monoclinic HfO2, space group P21/c, doped with antimony (18.8% of cation sites) and containing 4.69% compensating oxygen vacancies, stress-free, one quasi-random Hf26Sb6O61 cell by DFT-LDA (remark: not checked against measurements) -> direction-averaged optical permittivity 5.36
wurtzite Al0.75Sc0.25N with 4.17% of the anions replaced by As, stress-free, one quasi-random Al36Sc12N46As2 cell by r²SCAN -> open-circuit LA velocity along c, vL^D 9.34 km s⁻¹
an isolated pair of neutral Ca and Pd atoms, lowest electronic state found, head-on collision, by centre-of-mass energy by scalar-relativistic MP2 (remark: not checked against measurements) -> r_min at 1 eV 1.741 Å, r_min at 3 eV 1.648 Å, r_min at 10 eV 1.481 Å, r_min at 30 eV 1.281 Å, r_min at 100 eV 1.029 Å, r_min at 300 eV 0.807 Å
a 4-atom Mo cluster on monolayer WSe2, unreacted with the surface by GGA-PBEsol (remark: the same calculation in r2SCAN+rVV10 missed its lab check; rests on an intact structure that is metastable against reacting with the surface) -> energy of the heaped or upright form less the flat-lying form -0.50 eV
dissociation of adsorbed MoO2I into adsorbed MoO2 and I on Mo(110) by rev-vdW-DF2 -> r(Mo···I) of the scissile bond in the transition structure 4.12 Å, magnitude of the imaginary frequency at the transition state in the rigid-slab approximation 39 cm-1, q_Bader(ads) at the TS -2.15 e, ΔZPE‡ (forward) 0.00 eV
beta-silicon carbide, point defect Ta_C, charge +1, Ta relaxed off the site, no free-carrier scattering by HSE06 (partly with r²SCAN force constants) + T-matrix and Boltzmann transport (remark: the same calculation in r2SCAN missed its lab check on dopants that give free carriers; the defect's scattering is probably a little low; may not be converged in the phonon mesh; from a small supercell, whose images affect the defect strongly) -> κ_lat(300 K) at a defect concentration of 1×10¹⁷ cm⁻³ 533 W m⁻¹ K⁻¹, phonon heat conductivity for 1 × 10¹⁸ defects per cubic centimetre at 300 K 489 W m⁻¹ K⁻¹, kL (300 K, defect conc. 1e19 cm⁻³) 339 W m⁻¹ K⁻¹, lattice contribution to the thermal conductivity at 300 K with 1 × 10²⁰ defects per cm³ 129 W m⁻¹ K⁻¹
(Sc, Nb) co-doped monoclinic HfO2 (P21/c) with 3.12% Sc and 3.12% Nb on the cation sites, stress-free, one quasi-random Hf30ScNbO64 cell by HSE (remark: not checked against measurements) -> shortest pseudocubic lattice parameter 5.121 Å, middle pseudocubic lattice parameter 5.167 Å, pseudocubic long-axis length 5.298 Å
the gas-phase oxidative addition Rh(C2H4)2(acac) + SiH4 → RhH(C2H4)2(SiH3)(acac), acac: acetylacetonate by r²SCAN-D4//ωB97X-D3(BJ) (remark: the same calculation in ωB97M-V missed its lab check on activation energies) -> activation enthalpy at 298 K relative to the separated reactants on the singlet surface 13.9 kJ/mol
gas-phase reaction SiH3F → SiH2 + HF by PBE0-D3(BJ) -> enthalpy of reaction at 298 K 351.1 kJ/mol, entropy of reaction at 298 K and 1 bar 143 J/(mol K)
gas-phase ion-pair formation e⁻ + SnH3(OMe) → SnH3⁻ + OCH3⁺ (rearranged) + e⁻ by PBE0-D3(BJ)//ωB97X-D3(BJ) (remark: not checked against measurements) -> 0 K thermochemical limit for the reaction 8.60 eV
bare anatase TiO2(101), ordered monolayer of the carboxylic acid C13H26O2 (R-COOH → RCOO* + H*, R = dodecyl, H* on a surface anion), 3.45 molecules per nm², 2 per cell by r²SCAN+rVV10 on rev-vdW-DF2 geometries (remark: this kind of calculation missed its lab check; such changes were mostly too negative) -> work function shift relative to the uncoated surface, from the vacuum potential step in the absence of band bending -1.13 eV
cyclo[CH(SiCl3)CHCHCHCH](ads) → Cp(ads) + SiCl3(ads) on the mixed Ru/Si-terminated (110) surface of CsCl-structured RuSi by RPBE//rev-vdW-DF2 (remark: not checked against measurements) -> reaction energy E_rxn, non-interacting separate adsorbates -0.32 eV
gas-phase dissociative electron attachment e⁻ + c-C3H6 → C3H5 (SMILES [CH]1CC1) + H⁻, parent molecule: cyclopropane by CCSD(T)//ωB97X-D3(BJ) (remark: not checked against measurements) -> 0 K thermochemical limit for the reaction 3.89 eV
*AlClI → *AlI + *Cl on the Al/Rh-terminated RhAl(110) facet by rev-vdW-DF2 (remark: a lower path, on which other bonds change too, may exist) -> r(Al···Cl) of the scissile bond in the transition structure 2.69 Å, magnitude of the imaginary frequency at the transition state in the rigid-slab approximation 49 cm-1, q_Bader(ads) at the TS 0.30 e, ΔZPE‡ (forward) -0.01 eV
Hf0.5Zr0.5O2, polar orthorhombic phase (Pca21), (111) film at +1% biaxial strain, one quasi-random Hf16Zr16O64 cell, uniform polarization reversal through the tetragonal structure by HSE06 on r²SCAN+rVV10 geometries -> calculated Eg (at the transition state) 5.99 eV
pair of neutral Nb and In atoms in vacuum, lowest electronic state found, relative to the separate atoms by scalar-relativistic PBE0 (remark: not checked against measurements) -> interaction energy at a separation of 0.35 Å 8045.6 eV, interaction energy at a separation of 0.4 Å 5529.4 eV, interaction energy at a separation of 0.45 Å 3932.6 eV, interaction energy at a separation of 0.5 Å 2898.1 eV, interaction energy at a separation of 0.6 Å 1671.0 eV, interaction energy at a separation of 0.7 Å 986.3 eV
perovskite SrTiO3 with 4 Sr replaced by Ba in a supercell of 8 formula units, one quasi-random cell, (001) film at -3% biaxial strain, space group P42mc by r²SCAN+rVV10 (remark: not checked against measurements; for one orientation of the dopants) -> O weight at the valence band maximum (VBM) 0.99, CBM Ti fraction 0.96
the gas-phase reaction AlH2(CH3O) → AlH2 + CH3O by a collision-limit estimate on ωB97M-V//PBE0-D3(BJ) with Lindemann falloff (remark: not checked against measurements) -> lg(k_upper / s⁻¹) at 300 °C, 100 Pa of N2 -26.2
the reaction AlH(CH3)Cl* → AlH(CH3)* + Cl* on Al-terminated RuAl(100) by rev-vdW-DF2 (remark: this method missed its lab check) -> activation energy from the adsorbed reactant 0.61 eV, transition-state energy relative to the gas-phase reactant -1.67 eV
O vacancy occupied by a single H atom in amorphous In-Ga-Zn-O (In:Ga:Zn = 5:1:3), charge +1, with H bonded to Zn at 1.63 Å, Zn at 1.73 Å, and 2.48 Å from the nearest O by r²SCAN (remark: a learned potential made the glass; this method's wavenumbers just missed their lab check) -> ω_max of H (harmonic) 1636 cm-1, H Bader charge -0.45 e
amorphous hydrogenated silicon carbonitride (a-SiCN:H) containing 21 at.% hydrogen (Si46N32C26H28 model), one H2O molecule, at one cell's bottleneck, in a ring of 11 Si, 5 C and 6 N atoms, centred 1.71 Å from the nearest atom of the undisturbed glass, closest contact H to H 1.60 Å by transition-state theory on r²SCAN+rVV10 (remark: not checked against measurements; the glass is a bond-switching model; for the intact gas, which may also react with the glass; uncertain by an order of magnitude or more; a real film may be far more permeable) -> log₁₀[P/(mol m⁻¹ s⁻¹ Pa⁻¹)] (that cell, dilute gas, 200 °C) -15.8, log₁₀[P/(mol m⁻¹ s⁻¹ Pa⁻¹)] (that cell, dilute gas, 400 °C) -15.7
an extra Li atom in amorphous La2O3, Fermi level at mid-gap by PBEsol on r²SCAN geometries (remark: not checked against measurements; a learned potential made the glass) -> preferred charge state 1 e
an isolated pair of neutral Co and Se atoms, lowest electronic state found, classical scattering by the repulsive part of the potential, Se striking Co at rest, by laboratory energy by scalar-relativistic r²SCAN (remark: not checked against measurements) -> nuclear stopping cross section per target atom at a projectile energy of 234 eV 413 eV Å², nuclear stopping cross section per target atom at a projectile energy of 702 eV 794 eV Å², nuclear stopping cross section per target atom at a projectile energy of 2340 eV 1440 eV Å², nuclear stopping cross section per target atom at a projectile energy of 7020 eV 2170 eV Å²
Hf0.5Zr0.5O2/SiO2 on a (001)-oriented silicon substrate, Hf atom (bonded to 5 O at 1.96 to 2.17 Å; 0.7 Å into the amorphous SiO2 from the SiO2/Hf0.5Zr0.5O2 interface nearest the channel's upper face) in a stack by HSE06 ΔSCF (remark: atoms' shifts narrowly missed their lab check; one small model of the interface; a final state kept from drawing electrons into an empty level; the frozen core made Hf's shifts 21% too large in test molecules; includes this model's interface dipole) -> Hf 4f CLS vs. mean BE inside a-Hf0.5Zr0.5O2 0.76 eV
gaseous Ga(O)H, name: hydridooxogallium by ωB97M-V//ωB97X-D3(BJ) (remark: not checked against measurements) -> vertical IP 9.96 eV, adiabatic ionisation energy 9.73 eV, adiabatic electron affinity (AEA) 0.74 eV, VDE (anion) 1.71 eV
an extra Hf atom in amorphous Ti37Al27C36, relaxed from the largest voids, mean over sites by PBEsol on r²SCAN geometries (remark: not checked against measurements; a learned potential made the glass) -> insertion energy relative to bulk Hf -0.43 eV
gaseous NiCl2(PH3) by ωB97M-V//PBE0-D3(BJ) (remark: a ground state's spin is unsure) -> ground-spin-state multiplicity 3
monoclinic IGZO (InGaZnO4) in P2/m, (N_O–Si_Ga) defect complex, Ga and Zn ordered in rows, charge 0, C1 symmetry, atom: the defect's N, with 1 Si, 1 Ga and 2 Zn as neighbours by r²SCAN -> Einstein frequency along the stiffest axis (all other atoms fixed) 806 cm-1, single-atom vibrational frequency along the axis of intermediate stiffness with all other atoms frozen 584 cm-1, lowest principal Einstein frequency of the atom with the rest of the lattice held fixed 449 cm-1
amorphous indium zinc oxide with an atomic In:Zn ratio of 1:2, O atom (bonded to 1 In and 3 Zn; 3.44 Å from the defect) at an O vacancy holding two H (charge +2; as one H on metal and a hydroxyl; the missing O was bonded to 2 In and 2 Zn; nearest metals Zn at 1.9 Å, In at 2.0 Å, In at 2.3 Å, Zn at 3.0 Å and Zn at 3.5 Å) by LAK on r²SCAN geometries (remark: such values missed their lab check; a learned potential made the glass; the sign means little, as η is near 1) -> ¹⁷O quadrupolar coupling constant C_Q -2.49 MHz
clean NiAl(110), C atom (bonded to 3 H and O; one of 4 alike) of intact adsorbed Ti(OMe)4, coverage 1.08 per nm² by PBEsol ΔSCF on r²SCAN+rVV10 geometries (remark: not checked against measurements) -> core-level C 1s binding-energy shift (relative to C bonded to 3 H and O in gaseous Ti(OMe)4, after adding the adsorbate-free surface's work function) -0.80 eV
HF(a) + O(a) → OH(a) + F(a) on Ir(111) by rev-vdW-DF2 (remark: this method missed its lab check; the top lies below the separated reactants or products) -> reaction barrier referenced to the separately adsorbed reactants 0.11 eV
gaseous Ti(OMe)3, name: trimethoxotitanium by ωB97X-D3(BJ) -> central atom–ligand distance d(Ti–O) 1.798 Å, oxygen–titanium–oxygen angle 120 °